Calculated properties

formula & space group & system & theory & remark & result \\
\hline
trigonal C$_{4}$Si$_{2}$TiW & P3m1 & - & r2SCAN & - & lowest optical phonon at the zone centre (negative if imaginary) 68.43 cm⁻¹ \\
tetragonal BiIn$_{2}$LiS$_{2}$ & I$\bar{4}$m2 & - & PBEsol & metallic, and in good metals electrons carry most of the heat; the lattice part leaves out scattering by electrons, so may be too high & lowest optical phonon at the zone centre (negative if imaginary) 19.16 cm⁻¹; mean lattice thermal conductivity at 300 K 2.309 W/(m K); lattice thermal conductivity across the c axis at 300 K 2.946 W/(m K); lattice thermal conductivity along the c axis at 300 K 1.035 W/(m K); mean lattice thermal conductivity at 300 K with a single isotope of each element 2.313 W/(m K) \\
tetragonal Ca$_{3}$Cu$_{2}$Mg & P4/mmm & - & PBEsol & - & lowest optical phonon at the zone centre (negative if imaginary) 71.58 cm⁻¹ \\
CdIn2S4 & I-42m & +4.5% shear strain between [001] and [100] & PBEsol & - & lowest optical phonon at the zone centre (negative if imaginary) 66.65 cm⁻¹ \\